Task: estimate the r²SCAN+rVV10 on rescaled PBEsol geometries result for the step along [1-10] on the (110) surface of RuAl in Pm-3m (unreconstructed, one layer high, from the vicinal (3 3 -1) surface with terraces 8.9 Å wide, second lowest-energy edge termination in PBEsol at midway chemical potentials, whose least coordinated atom is Ru with 7 neighbours, with 0.5 fewer Al atoms per period than the crystal and its terraces would have) (remark: run without spin, though a magnetic state lies lower; such dipoles came out smaller than the few measured ones).
Answer: step dipole moment per period (positive if it lowers the work function) -0.013 D

Task: estimate the PBEsol result for the step along [1-10] on the (110) surface of W in Im-3m (unreconstructed, one layer high, from the vicinal (7 7 -2) surface with terraces 11.1 Å wide) (remark: such dipoles came out smaller than the few measured ones).
Answer: step dipole moment per period (positive if it lowers the work function) 0.379 D

Q: What does PBEsol give for the step along [1-11] on the (110) surface of molybdenum disilicide (C11b structure, unreconstructed, one layer high, from the vicinal (2 1 -1) surface with terraces 5.9 Å wide, third lowest-energy edge termination in PBEsol at midway chemical potentials, whose least coordinated atom is Mo with 5 neighbours, with 1 fewer Si atom per period than the crystal and its terraces would have) (remark: such dipoles came out smaller than the few measured ones)?
A: The step dipole moment per period (positive if it lowers the work function) is 0.369 D.

Q: What does RPBE on rescaled PBEsol geometries give for the B step (close-packed, with a triangular microfacet) on the (111) surface of scandium trialuminide (L12 structure, unreconstructed, one layer high, from the vicinal (332) surface with terraces 13.3 Å wide, lowest-energy edge termination in PBEsol at midway chemical potentials, whose least coordinated atom is Al with 7 neighbours, with 0.33 fewer Sc atoms per period than the crystal and its terraces would have) (remark: such dipoles came out smaller than the few measured ones)?
A: The step dipole moment per period (positive if it lowers the work function) is 0.252 D.

Task: estimate the LDA on rescaled PBEsol geometries result for the A step (close-packed, with a square microfacet) on the N-ended (111) surface of TiN in Fm-3m (unreconstructed, one layer high, from the vicinal (112) surface with terraces 6.9 Å wide, lowest-energy edge termination in PBEsol at midway chemical potentials, whose least coordinated atom is N with 3 neighbours, with 0.33 fewer N atoms per period than the crystal and its terraces would have) (remark: such dipoles came out smaller than the few measured ones).
Answer: step dipole moment per period (positive if it lowers the work function) 0.965 D

Task: estimate the LDA on rescaled PBEsol geometries result for the step along [-12-10] on the (10-10) surface of Ru in P63/mmc (unreconstructed, terrace ending in a close pair of planes, one layer high, from the vicinal (30-31) surface with terraces 12.7 Å wide, second lowest-energy edge termination in PBEsol, whose least coordinated atom is Ru with 6 neighbours) (remark: such dipoles came out smaller than the few measured ones).
Answer: step dipole moment per period (positive if it lowers the work function) 0.281 D

Task: estimate the RPBE on rescaled PBEsol geometries result for the step along [1-10] on the (110) surface of cubic copper in Fm$\bar{3}$m, #225 (unreconstructed, one layer high, from the vicinal (7 7 -1) surface with terraces 12.5 Å wide) (remark: rough, as it depends on the slab's thickness; such dipoles came out smaller than the few measured ones).
Answer: step dipole moment per period (positive if it lowers the work function) -0.028 D

Task: estimate the r²SCAN+rVV10 on rescaled PBEsol geometries result for the step along [001] on the (110) surface of Ta in Im-3m (unreconstructed, one layer high, from the vicinal (210) surface with terraces 7.0 Å wide) (remark: such dipoles came out smaller than the few measured ones).
Answer: step dipole moment per period (positive if it lowers the work function) 0.480 D

Q: What does PBEsol give for the open step along [11-2] on the (111) surface of cubic aluminum in Fm$\bar{3}$m, #225 (unreconstructed, one layer high, from the vicinal (465) surface with terraces 14.2 Å wide) (remark: such dipoles came out smaller than the few measured ones)?
A: The step dipole moment per period (positive if it lowers the work function) is -0.102 D.

Q: What does LDA on rescaled PBEsol geometries give for the step along [1-11] on the (110) surface of cubic molybdenum in Im$\bar{3}$m, #229 (unreconstructed, one layer high, from the vicinal (5 4 -1) surface with terraces 11.5 Å wide) (remark: such dipoles came out smaller than the few measured ones)?
A: The step dipole moment per period (positive if it lowers the work function) is 0.151 D.

Q: What does r²SCAN+rVV10 on rescaled PBEsol geometries give for the open step along [11-2] on the (111) surface of Rh in Fm-3m (unreconstructed, one layer high, from the vicinal (132) surface with terraces 5.3 Å wide) (remark: run without spin, though a magnetic state lies lower; such dipoles came out smaller than the few measured ones)?
A: The step dipole moment per period (positive if it lowers the work function) is 0.338 D.

Q: What does LDA on rescaled PBEsol geometries give for the A step (close-packed, with a square microfacet) on the (111) surface of CoSi2 (fluorite structure, unreconstructed, terrace ending in a whole Si-Co-Si layer, one layer high, from the vicinal (223) surface with terraces 15.2 Å wide, second lowest-energy edge termination in PBEsol at midway chemical potentials, whose least coordinated atom is Si with 5 neighbours, stoichiometric) (remark: such dipoles came out smaller than the few measured ones)?
A: The step dipole moment per period (positive if it lowers the work function) is 0.240 D.

Q: What does RPBE on rescaled PBEsol geometries give for the B step (close-packed, with a triangular microfacet) on the (111) surface of nickel disilicide (fluorite structure, unreconstructed, terrace ending in a whole Si-Ni-Si layer, one layer high, from the vicinal (331) surface with terraces 7.7 Å wide, third lowest-energy edge termination in PBEsol at midway chemical potentials, whose least coordinated atom is Si with 4 neighbours, with 1 more Si atom per period than the crystal and its terraces would have) (remark: such dipoles came out smaller than the few measured ones)?
A: The step dipole moment per period (positive if it lowers the work function) is -0.264 D.

Task: estimate the LDA on rescaled PBEsol geometries result for the step along [011] on the Al-ended (100) surface of cubic nickel monoaluminide in Pm$\bar{3}$m, #221 (unreconstructed, one layer high, from the vicinal (6 -1 1) surface with terraces 12.2 Å wide, second lowest-energy edge termination in PBEsol at midway chemical potentials, whose least coordinated atom is Al with 6 neighbours, stoichiometric) (remark: such dipoles came out smaller than the few measured ones).
Answer: step dipole moment per period (positive if it lowers the work function) 0.070 D

Q: What does r²SCAN+rVV10 on rescaled PBEsol geometries give for the step along [1-10] on the (110) surface of tungsten disilicide (C11b structure, unreconstructed, one layer high, from the vicinal (2 2 -1) surface with terraces 15.6 Å wide, lowest-energy edge termination in PBEsol at midway chemical potentials, whose least coordinated atom is Si with 5 neighbours, with 1 more Si atom per period than the crystal and its terraces would have) (remark: rough, as it depends on the slab's thickness; such dipoles came out smaller than the few measured ones)?
A: The step dipole moment per period (positive if it lowers the work function) is -0.107 D.

Task: estimate the RPBE on rescaled PBEsol geometries result for the step along [011] on the (100) surface of cubic iridium in Fm$\bar{3}$m, #225 (unreconstructed, one layer high, from the vicinal (11 -1 1) surface with terraces 14.9 Å wide) (remark: such dipoles came out smaller than the few measured ones).
Answer: step dipole moment per period (positive if it lowers the work function) 0.123 D